DFT results

| Crystal | Space group | System | Theory | Remark | Result |
|---|---|---|---|---|---|
| Ni(cyclo[CCHCHCHCH]) adsorbed on Al/Ni-terminated NiAl(110) precovered with 1.8 Ni(Cp) per nm² | - | 1.64 nm² cell | r2SCAN+rVV10//rev-vdW-DF2 | the same calculation in rev-vdW-DF2 missed its lab check on clean surfaces; the clean surface's cell may differ in width | change in adsorption energy relative to the clean surface (positive = weaker binding) -0.12 eV |
| Li_ad on Al/Li-terminated L1_2-Al₃Li(111) | - | most stable rearrangement of the surface atoms found with 1×1 periodicity | RPBE | not checked against measurements; this form of the face wouldn't be stable in equilibrium | effective formation energy, measured from the perfectly stoichiometric bulk crystal at 300 °C 0.19 eV |
| gas-phase SiF(NH₂)⁺ production via e⁻ + SiF(NH₂)₂ → SiF(NH₂)⁺ + NH₂ + 2e⁻ | - | - | B2GP-PLYP-D3(BJ)//ωB97X-D3(BJ) | not checked against measurements | thermodynamic energy threshold E_thr at 0 K 11.72 eV |
| an O vacancy with added H near the interface of amorphous Al2O3 on amorphous InGaZn4O7 | - | 2.2 Å into the amorphous InGaZn4O7 from interface 1 | DFT-HSE06 | one site in one model; a lower structure may be missing; the passivant doesn't stay bonded at the defect; not checked against measurements | binding energy with respect to atomic H (positive = exothermic binding), q = +2 → +2 2.58 eV |
| dissociative electron capture by GeCl to give Ge + Cl⁻ in the gas phase | - | - | B2GP-PLYP-D3(BJ)//ωB97X-D3(BJ) | not checked against measurements; an atom's spin-orbit lowering may be too small | thermodynamic energy threshold E_thr at 0 K 0.52 eV |
| low-density a-InGaZnO₄ model with ρ = 5.53 g·cm⁻³ | - | O atom (bonded to 1 Ga and 3 Zn; 2.66 Å from the defect) at interstitial H (charge -1; as H on metal; nearest metals Ga at 1.7 Å, Ga at 2.0 Å, Zn at 2.9 Å, Ga at 2.9 Å and Ga at 3.4 Å) | DFT-r2SCAN | not checked against measurements; a learned potential made the glass; usually not the lowest form at this charge; includes a lasting rearrangement of the glass; without the cell's charged background, about 0.2 eV higher per unit of positive charge; with the core hole its sign may differ | initial-state O 1s core-level binding energy shift relative to the O average in the defect-free film 0.57 eV; initial-state O 1s core-level shift (CLS) from the same atom's binding energy in the pristine structure -0.60 eV |
| gas-phase dissociative electron attachment e⁻ + Ir(iPr-amd)(CO) → Ir(iPr-amd)⁻ (rearranged) + CO | - | iPr-amd: N,N'-diisopropylacetamidinato | B2GP-PLYP-D3(BJ)//ωB97X-D3(BJ) | not checked against measurements; includes a large, rough spin-orbit shift; a ground state's spin is unsure; spin-contaminated | thermodynamic energy threshold E_thr at 0 K 2.85 eV |
| cubic silicon (Si) | Fd-3m | O_i at the core of the undissociated screw dislocation, Burgers vector 1/2⟨110⟩, line along ⟨110⟩, core structure: glide set, reconstructed with a double period, one defect per 15.4 Å of line | HSE06 on r2SCAN geometries | not checked against measurements | thermodynamically stable defect charge state at the core, midgap Fermi level 0.00 e; stable q (bulk site, EF − EV = Eg/2) 0.00 e |
| gas-phase reaction Li(iPr-amd) + H2O → Li(OH) + HiPr-amd | - | iPr-amd: N,N'-diisopropylacetamidinato | transition-state theory on r2SCAN-D4//PBE0-D3(BJ) | not checked against measurements; the saddle lies below the separated products; the reactants first form a complex; the barrier from the reactants' complex may be much higher | log10 of the effective first-order rate constant in s⁻¹ for 100 Pa of coreactant at 200 °C 3.5; log10 of the effective first-order rate constant in s⁻¹ for 100 Pa of coreactant at 300 °C 4.2; log10 of the effective first-order rate constant in s⁻¹ for 100 Pa of coreactant at 400 °C 4.6 |
| cubic indium oxide | - | Mn atom occupying an In lattice site (Mn_In), global-minimum configuration found for each charge state | DD-r2SCAN | the supercell may bias an open shell's anisotropy; not checked against measurements | dE_f/dε_∥ ((001) biaxial strain, tension positive, charge state +1, EF = E_VBM) 120 meV/%; strain derivative of the defect formation energy for uniaxial stress along [110] (tensile strain positive), charge state +1, EF at the VBM, minimum over defect orientations 25 meV/%; maximum strain derivative of the defect formation energy over orientations, uniaxial tension along [110], charge state +1, Fermi level at the VBM 57 meV/% |
| gas-phase dissociation SiH2(SMe2) → SiH2 + Me2S | - | - | r2SCAN-D4//ωB97X-D3(BJ) | not checked against measurements | D_0 1.35 eV |
| β-Si₃N₄(0001) termination carrying 6.0 NH₂ + 6.0 NH per nm² | - | surface N atom (bonded to 2 H and Si, and to Hf of the adsorbate; donating an H bond to N; 0.1 Å below the adsorbate-free surface's top heavy atom; one of 3 alike) beside the adsorbed product of the step Hf-N-H* + TaCl5 → Hf-N-TaCl4* + HCl (earlier: HfCl4 binds at N-H and loses Cl as HCl, then NH3 replaces the grafted group's Cl with NH2, releasing HCl (three times)), coverage 0.67 × 10¹⁴ cm⁻² | PBEsol ΔSCF on r2SCAN+rVV10 geometries | its lab check passed, but had no case like this; the product may have lower forms | EB(N 1s) (adsorbate-free surface E_vac = 0, calibrated to one experimental line) 402.15 eV; N 1s relative binding energy (substrate line set to zero) 1.60 eV |
| gas-phase dissociative ionization e⁻ + PH2(SiMe3) → PH2⁺ + SiMe3 + 2 e⁻ | - | - | r2SCAN-D4//ωB97X-D3(BJ) | not checked against measurements | thermodynamic energy threshold E_thr at 0 K 13.17 eV |
| tetragonal niobium phosphide (NbP) | I4₁md | freestanding NW (wire axis ∥ [100], D = 1.21 nm), modeled as a periodic Nb₁₂P₁₂ cell of 24 atoms | PBEsol on rescaled r2SCAN geometries | not checked against measurements | energy ΔE above the bulk crystalline phase (T = 0 K) 0.846 eV atom⁻¹; excess energy normalized by the nominal surface area at 0 K 2.60 J/m^2 |
| cubic gallium arsenide | - | pair made of H in an interstitial position and a N atom occupying an As lattice site (Hᵢ–N_As), global-minimum configuration found for each charge state | DD-r2SCAN | - | relaxation volume of the defect with charge 0 -11.1 Å3; biaxial strain coefficient of the formation energy, (001) plane, tensile strain positive, charge state q = 0 59 meV/%; minimum ∂E_form/∂ε over orientations, uniaxial tension along [110] with lateral relaxation, charge state 0 -18 meV/%; highest slope of formation energy vs. tensile strain among defect orientations, uniaxial stress along [110], charge 0 76 meV/% |
| 4H-silicon carbide | - | P in an interstitial position (Pᵢ), 4H host, defect charge +1 | PBEsol (partly with r2SCAN force constants) + T-matrix | not checked against measurements; the defect's scattering is probably a little low; a weak resonance can come from the cell's size; from a small supercell, whose images affect the defect strongly | resonance frequency for phonon scattering 4.6 THz |
| hexagonal trititanium aluminide (Ti₃Al) | P6₃/mmc | random distribution of Al on the Ti sublattice, 8% of Ti sites, equivalent to 6.2 per 100 total lattice sites, no thermal vibrations, isotropic average | PBEsol + Kubo-Greenwood | not checked against measurements; unreliable and perhaps mostly an artifact, as the method gives even the perfect crystal a sizable resistivity; the host has few or slow carriers, so it may be off severalfold | ρ_res 186 uOhm cm; residual resistivity per unit defect concentration 30 μΩ cm per % of sites |
| atomic Cl adsorbed on hydroxylated wurtzite ZnO(10-10), with 3.0 terminal OH, 3.0 bridging OH and 3.0 H2O per nm² | - | coverage of 0.75 × 10¹⁴ cm⁻² | ωB97M-V//r2SCAN+rVV10 | not checked against measurements | E_ads (negative for stable adsorption) -0.73 eV; adsorption energy E_ads, with ½ E(Cl₂) as the adsorbate reference 0.52 eV |
| hexagonal gallium nitride (GaN) | P6₃mc | (10-10) cleavage, wurtzite, cleaved across the 1.84 Å interlayer spacing, mixed Ga/N termination on both faces | DFT-r2SCAN | on a k-mesh that may miss the band edges | calculated Eg (rigid opening δ = 1.4 Å) 1.26 eV; calculated Eg (rigid opening δ = 1.9 Å) 1.03 eV; calculated Eg (rigid opening δ = 2.6 Å) 0.91 eV; calculated Eg (rigid opening δ = 3.6 Å) 0.89 eV |
| Cu adatom at a close-packed Al(100) step | - | - | RPBE | the same calculation in r2SCAN+rVV10 missed its lab check on barriers | terrace hopping barrier, upper terrace 0.826 eV; ledge diffusion barrier, hopping at the foot of the step 0.542 eV; hopping barrier for interlayer transport down the step, measured from the upper-edge site 0.902 eV; ES barrier for descent by hopping, E_saddle(step) − E_saddle(terrace) 0.059 eV; step-descent barrier by exchange, from the upper step edge 0.618 eV; Ehrlich–Schwoebel barrier for exchange (step-descent saddle energy minus terrace saddle energy) -0.224 eV |
| AlN(0001) slab in which three of every four top aluminum atoms carry NH₂ and the fourth carries NH₃ | - | reaction N-H* + HfI4 → N-HfI3* + HI, 1.00 nm² slab cell, gas phase at 10 Pa | transition-state theory on optB88-vdW//r2SCAN+rVV10 | r2SCAN+rVV10 missed its lab check on sticking probabilities; the adsorbed by-product has given its proton to another atom; the polar slab has an unscreened field | log10 of the back-reaction rate constant in s⁻¹ at 250 °C 10.0 |
| SiGe (space group F-43m) doped with 3.7×10²⁰ cm⁻³ Sn occupying 1.56% of the Si sublattice | - | ordered alloy phase, periodic dopants in the neutral charge state, undoped r2SCAN lattice vectors, spin-orbit effects omitted | HSE06 on r2SCAN geometries | this method missed its lab check | calculated doping-induced band gap change between the host-like band edges -0.019 eV |
| acid-base equilibrium [Ge(C₆H₄O₂)(OH)₃]⁻ + H₂O ⇌ H⁺ + [Ge(C₆H₄O₂)(OH)₄]²⁻ in water | - | ligand, in any protonation state: catecholate | r2SCAN-D4/SMD//B3LYP-D4 with 12 explicit outer waters | the same calculation in ωB97M-V/SMD missed its lab check; the method's mean absolute error on like measurements is 2.6 log units | pKa (25 °C) 5.1 |
| amorphous InZnO_x (In/Zn = 1/2) | - | O atom (bonded to 2 In and 2 Zn at 1.95 to 2.60 Å), defect-free quenched configuration #1 | DFT-r2SCAN | such values missed their lab check; a learned potential made the glass | oxygen-17 quadrupolar coupling C_Q -1.67 MHz; quadrupole asymmetry parameter η 0.85 |